DFT results

Within DFT-HSE06, the (10-10) surface plane of PtAu (P63/mmc, No. 194) (film 7.3 angstroms in thickness) (remark: doubtful) is found to have a work function of 5.60 eV.
The (11-20) surface plane of Rh3Zn2Sb (P-3m1, No. 164) (film 4.3 angstroms in thickness) was studied in SCAN+rVV10, where its work function equals 4.77 eV.
Within HSE12s, the (11-20) surface of PtCoGe (P3m1) (4.0 Å film) (remark: doubtful) is found to have a work function of 4.65 eV.
Within r²SCAN+rVV10, the (111) surface plane of Ni8N (Fm-3m, No. 225) (film 16.4 angstroms in thickness) is found to have a work function of 5.23 eV.
Within LDA+SOC, the (100) surface plane of Co2PtNi (I4/mmm, No. 139) (film 3.6 angstroms in thickness) is found to have a work function of 5.30 eV.
The (100) surface of SmNi2Si2 (I4/mmm) (7.9 Å film) was studied in DFT-PBEsol, where its work function equals 3.90 eV.
The (100) surface of Fr2WOCl5 (I4mm) (14.3 Å film) was studied in DFT-r2SCAN, where its work function equals 4.48 eV.
Within DFT-PBEsol, the (100) surface plane of BaSr2Zn4 (Immm, No. 71) (film 11.0 angstroms in thickness) is found to have a work function of 2.96 eV.
The (100) surface of Pd4AgSn (C2/m) (12.6 Å film) was studied in r²SCAN+D3(BJ), where its work function equals 4.45 eV.
Within DFT-PBEsol, the (110) surface plane of IrRhNi2Al4 (P4/mmm, No. 123) (film 6.2 angstroms in thickness) is found to have a work function of 4.85 eV.
The (010) surface plane of In6Ga2Bi (C2/m, No. 12) (film 9.4 angstroms in thickness) was studied in DFT-r2SCAN, where its work function equals 4.06 eV.
Within DFT-PBEsol, the (110) surface of Mg4NbRh5 (P4/mmm) (8.8 Å film) is found to have a work function of 4.38 eV.
The (100) surface of Ag2Sn (I4/mmm) (5.5 Å film) was studied in DFT-r2SCAN, where its work function equals 3.97 eV.
Within HISS, the (100) surface plane of TaMoO4 (Cmmm, No. 65) (film 10.4 angstroms in thickness) is found to have a work function of 4.34 eV.
The (100) surface of AgSO4 (I-4) (5.9 Å film) was studied in MS-PBEl, where its work function equals 7.17 eV.
Within HSE03, the (11-20) surface of KPbBi (P63mc) (9.3 Å film) is found to have a work function of 2.26 eV.
The (11-20) surface plane of MnFePdNi (P3m1, No. 156) (film 5.1 angstroms in thickness) was studied in DFT-r2SCAN (remark: doubtful), where its work function equals 4.11 eV.
The (0001) surface plane of PdCu3 (P63/mmc, No. 194) (film 8.4 angstroms in thickness) was studied in DFT-HSE06, where its work function equals 4.72 eV.
Within DFT-r2SCAN, the (100) surface plane of Au4GaSnSb2 (I4/mmm, No. 139) (film 11.2 angstroms in thickness) is found to have a work function of 4.57 eV.
The (001) surface plane of PdNi (C2/m, No. 12) (film 8.6 angstroms in thickness) was studied in DFT-PBEsol, where its work function equals 4.99 eV.
Within r²SCAN+SOC, the (11-20) surface of Zr2GaN (R3m) (9.7 Å film) is found to have a work function of 3.03 eV.
The (110) surface of HfZrAg2 (P4mm) (12.1 Å film) was studied in rev-vdW-DF2, where its work function equals 4.39 eV.
The (100) surface plane of YZrGe (P4/nmm, No. 129) (film 4.1 angstroms in thickness) was studied in vdW-DF-cx, where its work function equals 2.36 eV.
Within DFT (LDA), the (010) surface of VNiGe (P21/m) (8.1 Å film) is found to have a work function of 4.84 eV.